Simulation summary

L12 Ni3Ge, dilute-limit Ba incorporation
functional: r²SCAN
remark: it replaces Ge
enthalpy of solution at saturation: 4.80 eV
volume difference relative to the pure host: 16.5 Å³ per solute atom

orthorhombic lithium indium selenide, vacant Se site, crystallographic site 4a located at 0.08, 0.63, 0.38
functional: r2SCAN+rVV10 with HSE06 band edges
number of unpaired electrons in the +2 charge state: 0.00
number of unpaired electrons in the 0 charge state: 0.00
number of unpaired electrons in the -1 charge state: 1
number of unpaired electrons in the -2 charge state: 0.00

monoclinic ZnSr2SbP (space group P2_1/m), Sr-on-Zn antisite, in the growth environment that most promotes this defect
functional: r2SCAN+rVV10 with HSE06 band edges
ΔH_f (E_F = E_VBM + E_g/2): 1.60 eV

tetragonal scandium tellurate (Sc2TeO6) (space group P4_2/mnm), C-for-O substitution, 4f position, fractional coordinates 0.29, 0.29, 0
functional: r2SCAN with HSE06 band edges
remark: further charges may be stable
zero-phonon line for hole capture in charge state +3: 2.32 eV
Franck–Condon shift for hole capture at charge +3: 1.65 eV